First-principles data

compound; space group; case; theory; result
HfTa2C3; P-3m1; -; PBEsol; DOS near EF (about ±0.4 eV) 0.265 states/eV per atom
yttrium tetraboride (YB4); No. 127; -; PBEsol; DOS near EF (about ±0.4 eV) 0.118 states/eV per atom
VNb3C2N2; No. 156; Cl_C center (next to 3 Nb and 3 V), 25% Cl doping; PBEsol; "DOS near EF (about ±0.4 eV) 0.599 states/eV per atom; spin polarisation in the vicinity of the Fermi level 10.71 %; M_tot per cell 1.692 Bohr magnetons; maximum local spin moment 0.904 Bohr magnetons"
SnNbS2Se2; No. 156; -; r²SCAN+rVV10; DOS near EF (about ±0.4 eV) 0.317 states/eV per atom
WMoP3As; Cm; neutral W vacancy, 36-atom cell; PBE; DOS near EF (about ±0.4 eV) 0.345 states/eV per atom
Pd5Co9; No. 156; -; LDA; "DOS near EF (about ±0.4 eV) 1.083 states/eV per atom; spin polarisation in the vicinity of the Fermi level -53.03 %; maximum local spin moment 1.819 Bohr magnetons"
GaAl11; Amm2; neutral Ga interstitial, 36-atom cell; LDA; DOS near EF (about ±0.4 eV) 0.402 states/eV per atom
MgBC; P-6m2; -; PBEsol; DOS near EF (about ±0.4 eV) 0.172 states/eV per atom
Ta5Zr2C7; No. 2; -; PBEsol; DOS near EF (about ±0.4 eV) 0.291 states/eV per atom
Li4Ag2InBi; R3m; neutral Bi-on-Li antisite (site 4 of 4), 32-atom cell; r2SCAN; DOS near EF (about ±0.4 eV) 0.226 states/eV per atom
Hf5NbC6; P-3m1; neutral Hf vacancy (site 3 of 3), 48-atom cell; r2SCAN; DOS near EF (about ±0.4 eV) 0.195 states/eV per atom
cubic NbSrO3; -; -; PBEsol; DOS near EF (about ±0.4 eV) 0.236 states/eV per atom